Simulation summary

* tetragonal NaErW₂O₈ (I4̄): HSE06 hybrid DFT (remark: 4f levels left out) calculated minimum direct band gap 5.35 eV, calculated E_g (with SOC) 5.27 eV, calculated direct gap E_g,dir with spin-orbit coupling included 5.28 eV
* cubic Fr₂NaRuF₆ (Fm3̄m): HSE06 hybrid DFT calculated minimum direct band gap 2.66 eV
* Tl2Sr(TeO3)2 (C2/m): HSE06 hybrid DFT calculated minimum direct band gap 2.90 eV, calculated E_g (with SOC) 2.33 eV, calculated direct gap E_g,dir with spin-orbit coupling included 2.81 eV
* C6H12N2S4 (C2/m): HSE06 hybrid DFT calculated minimum direct band gap 3.55 eV, calculated E_g (with SOC) 3.26 eV
* triclinic Sr₁₁LaFe₆Mo₆O₃₆ (P1): HSE06 hybrid DFT calculated minimum direct band gap 1.03 eV
* BaMgAsH (P3m1): HSE06 hybrid DFT calculated minimum direct band gap 2.92 eV, calculated E_g (with SOC) 2.43 eV
* hexagonal FrYS₂ (P6₃/mmc): HSE06 hybrid DFT calculated minimum direct band gap 3.50 eV, calculated E_g (with SOC) 2.94 eV, calculated direct gap E_g,dir with spin-orbit coupling included 3.42 eV
* AlCl3 (R-3): HSE06 hybrid DFT calculated minimum direct band gap 6.94 eV, calculated E_g (with SOC) 6.82 eV
* cubic AgI (F4̄3m): HSE06 hybrid DFT calculated minimum direct band gap 2.50 eV, calculated E_g (with SOC) 2.22 eV, calculated direct gap E_g,dir with spin-orbit coupling included 2.22 eV; vs measured: band gap 2.82 eV (sphalerite, 300 K, direct), band gap 2.8 eV (zincblende)
* trigonal InCrTeO₆ (P3̄1c): HSE06 hybrid DFT calculated minimum direct band gap 3.17 eV, calculated E_g (with SOC) 2.97 eV
* orthorhombic SnGeO₄ (Cmmm): HSE06 hybrid DFT calculated minimum direct band gap 2.97 eV, calculated E_g (with SOC) 2.97 eV, calculated direct gap E_g,dir with spin-orbit coupling included 2.97 eV
* EuNiIO6 (P312): HSE06 hybrid DFT calculated minimum direct band gap 1.88 eV
* orthorhombic Rb₂AuH (Cmcm): HSE06 hybrid DFT calculated minimum direct band gap 0.57 eV, calculated E_g (with SOC) 0.62 eV, calculated direct gap E_g,dir with spin-orbit coupling included 0.62 eV
* orthorhombic HgCd₃Se₄ (Pmn2₁): r2SCAN+rVV10 calculated minimum direct band gap 0.64 eV, calculated E_g (with SOC) 0.53 eV
* monoclinic C₁₁H₁₇NO (C2): HSE06 hybrid DFT calculated minimum direct band gap 5.06 eV, calculated E_g (with SOC) 5.04 eV
* monoclinic Sc₄N₂Se₃ (C2/m): HSE06 hybrid DFT calculated minimum direct band gap 2.37 eV, calculated E_g (with SOC) 2.22 eV